Simulation summary

compound & system & functional & remark & result \\
\hline
bare Pt(111) facet & reaction TiCl3* → TiCl2* + Cl* (further dissociation; following TiCl4 → TiCl3* + Cl*; the grafted Ti is bonded to three Pt of the surface), 1.07 nm² simulation cell & r2SCAN+rVV10 & its electronic state is in doubt; the saddle covers only part of the step; the saddle may be that of another motion & q$_{B}$(reacting Ti, TS) 1.80 e; q$_{B}$(reacting Cl, TS) -0.38 e \\
TiO$_{2}$ (anatase, clean (101) surface) & reaction Ta(NMe2)5 → Ta(NMe2)4* + NMe2* (dissociative adsorption), 1.16 nm² simulation cell & r2SCAN+rVV10 & crowded by its periodic images & q$_{B}$(reacting Ti, TS) 2.32 e; q$_{B}$(reacting O, TS) -1.24 e; q$_{B}$(reacting Ta, TS) 2.67 e; q$_{B}$(reacting N, TS) -1.17 e \\